Simulation summary

[GGA-PBE] hafnium niobium carbide (HfNb2C3) in C2/m, (100) slab, 14.4 Å film: surface energy per unit area = 3.21 J m⁻²
[GGA-PBE] Fe-Pt-Ni compound FePtNi6 in P4/mmm, neutral Fe vacancy defect, 32-atom cell, from the pure elements: formation enthalpy = 1.83 eV